Calculated properties

α-quartz silicon(IV) oxide (space group P3₂21), C_O, charge 0, spin 1, about C1 symmetry, nucleus: O with 2 Si at 1.61 to 1.62 Å, 2.79 Å from the atom with the most spin; hybrid DFT (HSE06); integrated p spin density inside the atomic PAW sphere: 0.022 electrons
amorphous 5:1:3 indium-gallium-zinc oxide, Zn atom (neighbours O at 1.94, 2.01 and 2.14 Å; nearest metal Ga at 2.87 Å; 2.02 Å from the defect) with the most spin in its sphere at an O vacancy (charge +1; the missing O was bonded to 2 In and 2 Zn; nearest metals Zn at 2.0 Å, Zn at 2.0 Å, In at 2.5 Å, In at 2.7 Å and Zn at 2.8 Å); DFT (r2SCAN) (remark: not checked against measurements; a learned potential made the glass; it may ionize in a larger cell; the isotropic part lacks core polarization; this form is never the stable one in HSE06); isotropic value of the ⁶⁷Zn hyperfine A tensor: 368 MHz; smallest-magnitude principal value of the ⁶⁷Zn hyperfine tensor: 359 MHz; intermediate-magnitude principal value of the ⁶⁷Zn hyperfine tensor: 361 MHz; principal ⁶⁷Zn hyperfine coupling constant of largest magnitude: 384 MHz
the gas-phase dissociative ionization e⁻ + SnH2(PH3) → SnH2 + PH3⁺ + 2 e⁻; ωB97M-V//ωB97X-D3(BJ) (remark: not checked against measurements); thermochemical threshold at 0 K: 10.40 eV
amorphous 4:1:1 indium-gallium-zinc oxide, O atom (bonded to 2 In and 1 Zn; 3.93 Å from the defect) at an O vacancy holding one H (charge -1; as H on metal; the missing O was bonded to 1 In and 2 Ga; nearest metals Zn at 1.7 Å, In at 1.8 Å, In at 2.3 Å, In at 2.4 Å and Ga at 3.5 Å); HSE06 on r²SCAN geometries (remark: such values missed their lab check; a learned potential made the glass; metals trap two of the electrons, and in HSE06 such forms are almost never as stable as charge +1); ¹⁷O quadrupolar coupling constant C_Q: 5.30 MHz
amorphous 2:2:1 indium-gallium-zinc oxide, O atom (bonded to 1 In and 2 Ga; 2.72 Å from the defect) at interstitial H (charge -1; as H on metal; nearest metals Zn at 1.7 Å, Ga at 1.7 Å, Ga at 3.1 Å, Ga at 3.4 Å and Zn at 3.5 Å); HSE06 on r²SCAN geometries (remark: such values missed their lab check; a learned potential made the glass; usually not the lowest form at this charge); ¹⁷O quadrupolar coupling constant C_Q: 6.12 MHz
the reaction CH3C(CH3)NCH* → CH3C(CH3)NC* + H* on Ni/Si-terminated NiSi(111); rev-vdW-DF2; C-H bond length in the transition state (breaking bond): 1.64 angstrom; abs(ν_imag) at the TS, rigid slab: 905 1/cm; net atomic Bader charges summed over the adsorbate in the transition state: -1.94 e; ZPE correction to the forward barrier: -0.18 eV
Σ43 (556)[1-10] symmetric tilt grain boundary in bcc Mo; DFT (r2SCAN); nearest-neighbor Mo-Mo distance (shortest): 2.42 angstrom
monoclinic HfO2 (space group P21/c), Rh on Hf's site, net spin 1 μB at charge -2 and 0 μB at charge -3, in a metastable form at charge -2; hybrid DFT (HSE06) (remark: such values missed their lab check); reorganization energy in charge state -2, from the optimized geometry of charge state -3: 0.96 eV; Huang–Rhys factor S for relaxation in charge state -2 from the geometry of charge state -3: 28; effective phonon energy ħΩ in charge state -2, along the -2/-3 configuration coordinate: 27 meV; reorganization energy in charge state -3, from the optimized geometry of charge state -2: 0.92 eV; Huang–Rhys factor S for relaxation in charge state -3 from the geometry of charge state -2: 27; effective phonon energy ħΩ in charge state -3, along the -2/-3 configuration coordinate: 27 meV
indium gallium zinc oxide (space group P2/m), Ag_Ga, Ga and Zn ordered in rows, charge +1, spin 1/2, about Cs symmetry, nucleus: Ga with 5 O at 1.89 to 2.14 Å, 2.14 Å from the atom with the most spin; DD-PBE0 on HSE06 geometries; ⁶⁹Ga nuclear quadrupole coupling eQV_zz/h: 15.2 MHz; spin density integrated over the atom's Voronoi cell: -0.006 electrons
amorphous-phase HfF₄, reaction Hf(CH3)3* + F* → Hf vacancy + HfF(CH3)3(g) at a top Hf atom (originally bonded to 6 F), 1.39 nm² supercell; RPBE//r²SCAN+rVV10 (remark: not checked against measurements; one site of one small amorphous model); desorption energy of the etching product: 0.01 eV
amorphous TiO₂ with 4.1 OH per 100 Å² of surface, reaction O-H* + Ti(NMe2)4 → O-Ti(NMe2)3* + HNMe2 (Ti(NMe2)4 = tetrakis(dimethylamido)titanium) at a full inhibitor layer of aniline (bound by aniline + OH* → C6H6N* + H2O; 2.7 per nm²), supercell area 1.46 nm², p_gas = 10 Pa; transition-state theory on optB88-vdW//r²SCAN+rVV10 (remark: not checked against measurements; a surface atom is drawn up, over an unknown barrier; one patch of a glass that a learned potential made; with estimated vibrations); −kB d ln k_des/d(1/T) of the gaseous product at 250 °C: 1.14 eV; common logarithm of k_des in s⁻¹ for the volatile product at 250 °C: 7.2
bare, unpassivated (001) surface of the C54 polymorph of TiSi₂, C atom (bonded to H, N and C, and to Si of the surface) of intact adsorbed pyrrole, adsorption density 0.64 nm⁻²; r²SCAN on r²SCAN+rVV10 geometries (remark: the thin slab distorts; the surface is metastable, as it has a lower form); C Bader charge (ground state): -0.28 e; Bader charge of C with the core hole (hole charge included): -0.93 e; Bader electrons gained by the adsorbate upon core-hole creation (overestimates the charge transfer): 0.53
Sn–N bond scission by HCl(aq) in the Sn(OH)₃-NHSn(OH)₃ cluster model of an oxidized Sn nitride surface, 3 more waters included explicitly, 1 mol dm⁻³ etchant with its components already associated, metal first takes up the new ligand; ωB97M-V/C-PCM//B3LYP-D4 (remark: this method missed its lab check; the change with temperature is unreliable; the metal has fewer neighbors than in many solids, so may react far more easily than its film; the metal may hold too few waters; ωB97M-V's barriers on metals are below measured ones; forms with a further bridge, which can be much lower, were left out); log10 of the Eyring rate constant per bond (s⁻¹) at 80 °C and 1 M preassociated etchant: 4.9
amorphous 1:3:2 indium-gallium-zinc oxide, Ga atom (with a share of the trapped electrons; neighbours O at 1.85, 1.85 and 1.86 Å; nearest metal In at 2.67 Å; 1.6 Å from the defect) at an O vacancy (charge 0; the missing O was bonded to 2 In, 1 Ga and 1 Zn; nearest metals In at 1.4 Å, Ga at 1.6 Å, In at 2.5 Å, Zn at 2.6 Å and Ga at 3.7 Å); DFT (r2SCAN) (remark: not checked against measurements; a learned potential made the glass; with the core hole its sign may differ); initial-state chemical shift of the Ga 1s binding energy from its mean in the defect-free film: 0.00 eV; defect-induced initial-state shift in the Ga 1s binding energy of the same atom: 0.40 eV
polar orthorhombic HfO₂ (space group Pca2_1) with 6.25% of the cations replaced by Nb and 3.12% of the anions replaced by N, fully relaxed, single Hf₃₀Nb₂O₆₂N₂ SQS; DFT (r2SCAN) (remark: not checked against measurements); bulk modulus K (VRH): 216 GPa; arithmetic mean of the Voigt and Reuss shear moduli: 116 GPa
SiHI₃(ads) on NbSi₂(10-12) with Si termination; optB88-vdW//rev-vdW-DF2 (remark: the same calculation in rev-vdW-DF2 missed its lab check; an adsorbate has partly split; some starts fell apart, so it may be short-lived); adsorbate binding energy (negative = attractive): -1.58 eV; E_form (ref. HI(g), SiH₄(g), H₂(g)): -3.65 eV